Crystal; Symmetry; System; Functional; Remark; Result
tetragonal NiSi2; I4/mmm, tetragonal; Co_Ni, under -0.75% of biaxial strain in the (001) plane, 1 in 8; PBEsol; -; electronic DOS in a window of about ±0.4 eV centered on the Fermi energy 0.258 states/eV per atom
orthorhombic ZrCuSn; Pnma, orthorhombic; -; OFR2; -; electronic DOS in a window of about ±0.4 eV centered on the Fermi energy 0.457 states/eV per atom
monoclinic Al4N2PAs; Cm, monoclinic; -; r²SCAN; -; electronic DOS in a window of about ±0.4 eV centered on the Fermi energy 0.078 states/eV per atom
hexagonal HfPdNiAl; P63mc, hexagonal; neutral Pd_Hf, 32-atom cell; HSE06; -; electronic DOS in a window of about ±0.4 eV centered on the Fermi energy 0.435 states/eV per atom
rhombohedral Zr6Ti12O; R-3m, rhombohedral; -; HSE06; -; electronic DOS in a window of about ±0.4 eV centered on the Fermi energy 0.695 states/eV per atom
cubic Mn2Co21B6; Fm-3m, cubic; Zn_Co (3-fold site), 1 in 21; SOGGA11; -; "electronic DOS in a window of about ±0.4 eV centered on the Fermi energy 1.275 states/eV per atom; spin polarization near the Fermi level -21.21 %; net spin magnetic moment per cell 24.46 μB; maximum local spin moment 2.827 μB"
monoclinic Hf8C2N3; C2/m, monoclinic; neutral V_Hf (next to 2 C and 2 N), 26-atom cell; HSE06; -; electronic DOS in a window of about ±0.4 eV centered on the Fermi energy 0.335 states/eV per atom
tetragonal SrPt2GaGe; P4/nmm, tetragonal; neutral Ga_i, 30-atom cell; MS-B86bl; -; electronic DOS in a window of about ±0.4 eV centered on the Fermi energy 0.446 states/eV per atom
Hf2Ta2V3C7; R3m; N substituting for C (site 5 of 7), 14.3% N; r²SCAN; -; electronic DOS in a window of about ±0.4 eV centered on the Fermi energy 0.363 states/eV per atom
PdAuBi6; R-3; neutral Bi-on-Au antisite, 32-atom cell; HSE06; -; electronic DOS in a window of about ±0.4 eV centered on the Fermi energy 0.464 states/eV per atom
TaGe2; P3112; -; PBEsol; -; electronic DOS in a window of about ±0.4 eV centered on the Fermi energy 0.323 states/eV per atom
Np2NSb; R-3m; -; rMS-RPBEl; -; "electronic DOS in a window of about ±0.4 eV centered on the Fermi energy 2.293 states/eV per atom; spin polarization near the Fermi level 74.28 %; maximum local spin moment 3.566 μB"
MnRhP; P31m; Cu substituting for Rh, 1 in 9; r²SCAN; -; "electronic DOS in a window of about ±0.4 eV centered on the Fermi energy 0.445 states/eV per atom; spin polarization near the Fermi level -16.77 %; net spin magnetic moment per cell 30.24 μB; maximum local spin moment 3.716 μB"
Sc3Pd2In4; P-6; -; PBEsol; -; electronic DOS in a window of about ±0.4 eV centered on the Fermi energy 0.433 states/eV per atom
Zr5TiN6; C2/m; Nb substituting for Zr (site 1 of 3), 1 in 15; r²SCAN; -; electronic DOS in a window of about ±0.4 eV centered on the Fermi energy 0.374 states/eV per atom
tetragonal Pd12In3Sn; P4/mmm, tetragonal; Pb_In (site 1 of 2), 1 in 6; PBEsol; -; electronic DOS in a window of about ±0.4 eV centered on the Fermi energy 0.695 states/eV per atom
cubic TaCo2In; Fm-3m, cubic; Sn_In, 25% Sn; LAK; -; "electronic DOS in a window of about ±0.4 eV centered on the Fermi energy 0.143 states/eV per atom; spin polarization near the Fermi level 83.35 %; net spin magnetic moment per cell 9 μB; maximum local spin moment 1.392 μB"
Ti2MoPt; P4/mmm; -; HSEsol; -; electronic DOS in a window of about ±0.4 eV centered on the Fermi energy 0.485 states/eV per atom
rhombohedral Sc8As3PSe4; R-3m, rhombohedral; -; PBEsol; -; electronic DOS in a window of about ±0.4 eV centered on the Fermi energy 0.399 states/eV per atom
monoclinic Zr5N5O2; C2/m, monoclinic; neutral V_N (5-fold site), 36-atom cell; WC; doubtful: the average over energy may be far from the value at the Fermi level itself, and can even change the other way; electronic DOS in a window of about ±0.4 eV centered on the Fermi energy 0.150 states/eV per atom
trigonal Hf3S3Se2Te; P3m1, trigonal; Bi_Te, 1 in 4; optB86b-vdW; -; electronic DOS in a window of about ±0.4 eV centered on the Fermi energy 0.217 states/eV per atom
LaPtSn; P31m; Al substituting for Sn, 1 in 9; PBEsol; -; electronic DOS in a window of about ±0.4 eV centered on the Fermi energy 0.342 states/eV per atom
tetragonal Al8Ge; I4/mmm, tetragonal; neutral V_Al (next to 11 Al and 1 Ge), 27-atom cell; PBEsol; doubtful; electronic DOS in a window of about ±0.4 eV centered on the Fermi energy 0.422 states/eV per atom
trigonal V2PdAgS4; P-3m1, trigonal; neutral Pd_S (next to 1 Ag and 3 V), 32-atom cell; v2-sregTM; -; electronic DOS in a window of about ±0.4 eV centered on the Fermi energy 0.443 states/eV per atom
tetragonal Pt2NiAl3; P-4m2, tetragonal; Hg_Al (site 1 of 3), 1 in 12; r²SCAN; -; electronic DOS in a window of about ±0.4 eV centered on the Fermi energy 0.484 states/eV per atom
Sc4Ga3Ge; Pmm2; neutral Ge-on-Sc antisite (next to 6 Ga and 1 Ge), 32-atom cell; LDA; -; electronic DOS in a window of about ±0.4 eV centered on the Fermi energy 0.713 states/eV per atom
tetragonal TiPt5P; P4/mmm, tetragonal; S_P, 1 in 4; PBEsol; -; electronic DOS in a window of about ±0.4 eV centered on the Fermi energy 0.639 states/eV per atom
trigonal In5AlN4P2; P3m1, trigonal; -; PBEsol; -; "electronic DOS in a window of about ±0.4 eV centered on the Fermi energy 0.104 states/eV per atom; G_VRH 34.67 GPa; VRH Young's modulus 93.58 GPa; elastic stiffness coefficient c11 146.2 GPa; elastic stiffness coefficient c12 79.49 GPa; elastic stiffness coefficient c13 72.13 GPa"
monoclinic Sr3Mg2In9; C2/m, monoclinic; Ge_In (8-fold site), 1 in 18; r2SCAN+rVV10; -; electronic DOS in a window of about ±0.4 eV centered on the Fermi energy 0.357 states/eV per atom
tetragonal Ir2Zn2B; P4/mbm, tetragonal; neutral V_Zn, 40-atom cell; r2SCAN+SOC; -; electronic DOS in a window of about ±0.4 eV centered on the Fermi energy 0.332 states/eV per atom
tetragonal CaLa4Te5; I4/m, tetragonal; neutral Te_i, 30-atom cell; PBEsol; -; electronic DOS in a window of about ±0.4 eV centered on the Fermi energy 0.534 states/eV per atom
CuAl2-type AgIn2; -; Sr_In, 1 in 16; HSE06; -; electronic DOS in a window of about ±0.4 eV centered on the Fermi energy 0.334 states/eV per atom